Calculated properties

gold copper chloride AuCu5Cl6 (R3); LDA (remark: doubtful: it relaxed to a cell whose proportions differ from the given one's by over 8%); calculated bandgap energy: 0.9 eV
tantalum niobium nitride TaNb2N3 (P21/m); PBEsol; DOS near EF (about ±0.4 eV): 0.406 states/eV per atom
Ge1 O8 Si2 Zr1 (Imm2); PBE; harmonic mean of the directional hole effective masses: 1.688 m₀
SnPtCo2O4 (C2/m), +0.8% biaxial strain in the (001) plane; PBEsol; d_max from Co to its first coordination shell: 1.923 angstrom; out-of-plane strain normal to (001): -0.744 %
hafnium molybdenum carbide HfMoC2 (P4/mmm); revTPSS; DOS near EF (about ±0.2 eV): 0.392 states/eV per atom; mean carrier speed at the Fermi energy: 6.748 10⁵ m/s
hafnium ruthenium nitride Hf2RuN3 (I4/mmm); PET-OMat-S (machine-learned potential); E_f: -1.1 eV per atom
Al1 As1 In1 N1 (Pmm2); r2SCAN; average volume per atom: 18 Å³/atom
InGaAl2N4 (P-6m2), at 4 GPa; r2SCAN; calculated bandgap energy: 1.9 eV
zirconium hafnium oxide ZrHfO4 (Pmmn); PBE; average volume per atom: 11 Å³/atom
Al2 C1 S1 (R3m), -1% uniaxial strain along [11-20]; LDA; lowest q = 0 optical phonon frequency ν_opt (minus sign if imaginary): 141.5 cm^-1
Al2 As3 Ga1 In1 P1 (Pm), +1% biaxial strain in the (001) plane; PBE; average volume per atom: 25 Å³/atom
rock-salt hafnium(IV) carbide (Fm-3m); PBE; νH: 0.194; longitudinal wave velocity of the polycrystalline aggregate: 6.218 km s⁻¹; transverse sound velocity vt of the polycrystalline aggregate: 3.830 km s⁻¹; θD^el: 541.5 K; vs experiment: Poisson's ratio 0.17 (298 K, approximate value), Debye temperature 553 K (from elastic constants, per gram-atom of alloy)
C54-titanium disilicide; r2SCAN; DOS near EF (about ±0.2 eV): 0.328 states/eV per atom
nickelous oxide (Fm-3m), +2% biaxial strain in the (001) plane; PBEsol (remark: not the ground state); net spin moment: 0.6 μB/atom
In1 Sb1 Se2 Te1 (R3m); SevenNet-l3i5+D3(BJ) (machine-learned potential); shear modulus (VRH average): 14.04 GPa; Young's modulus E in the Hill approximation: 36.81 GPa; C11: 69.33 GPa; C12: 37.53 GPa; C13: 22.36 GPa; C33: 29.27 GPa
Ge2 Si1 Sn1 (P-4m2), +2.4% uniaxial strain along [001]; PET-MAD-S 1.6 (machine-learned potential) (remark: without LO-TO splitting); highest optical phonon frequency at Γ: 376 cm^-1
Hf1 Se1 Te1 (P2/m), +1.2% uniaxial strain along [100]; MACE-MPA-0+D3(BJ) (machine-learned potential) (remark: without LO-TO splitting); highest optical phonon frequency at Γ: 191 cm^-1
TlBiTeSe (C2/m); LDA (remark: doubtful: it includes the strain energy of another functional's geometry); E_f: -0.3 eV per atom
YAH (yttrium monoaluminate); PBE; calculated direct band gap: 4.069 eV
MnBr2, sheet, +0.5% biaxial strain in its plane; PBEsol; ionization potential (IP): 5.8 eV
Cs2Li3CrO4 (Ibam); PBE+U; cell parameter a: 5.090 angstrom; lattice parameter b: 10.44 angstrom; unit-cell edge length c: 11.84 angstrom
Ge5 Si1 (Imm2), -3% uniaxial strain along [100]; Tersoff (force field); lowest q = 0 optical phonon frequency ν_opt (minus sign if imaginary): 135.7 cm^-1
hafnium zirconium sulfide Hf3Zr2S10, 2D sheet; RPBE; electron affinity (EA): 5.1 eV
purple plague (gold dialuminide); WC; DOS near EF (about ±0.2 eV): 0.303 states/eV per atom; mean carrier speed at the Fermi energy: 10.94 10⁵ m/s